Simulation summary

AlB4N5 [I-4m2, no. 119], P = 7.5 GPa; HSE06; computed band gap: 4.64 eV
BaTe [Pm-3m]; PET-MAD-S 1.6 (machine-learned potential); mean lattice thermal conductivity at 300 K: 2.119 W/(m K); mean lattice thermal conductivity at 300 K with a single isotope of each element: 2.132 W/(m K)
RhInNa2Cl6 [R3, no. 146]; mBEEF (remark: doubtful: it includes the strain energy of another functional's geometry); energy of formation: -1.33 eV per atom
Al6PAs5 [C222], -0.75% biaxial strain in the (001) plane; HSE06; computed smallest direct gap: 2.129 eV
Ta2ZrC2 [Immm, no. 71]; HSE06; volume: 13.8 Å³ per atom
Zn5CaP4 [P-3m1, no. 164]; r²SCAN; density: 4.578 g/cm³; mean distance to the nearest neighbour: 2.491 Å; lattice constant a: 3.946 Å; lattice constant c: 13.20 Å; mean distance from the Zn site to its first shell of neighbours: 2.515 Å
Co2NiGe2 [P3m1, no. 156]; HSE03; density of states within about 0.2 eV of the Fermi level: 0.336 states/eV per atom; shear modulus (Hill average): 76.12 GPa; Young's modulus (Hill average): 201.3 GPa; elastic constant C11: 316.9 GPa; elastic constant C12: 184.0 GPa; elastic constant C13: 78.89 GPa
AlTa5 [Cmmm, no. 65]; HSE06; computed band gap: 0.00 eV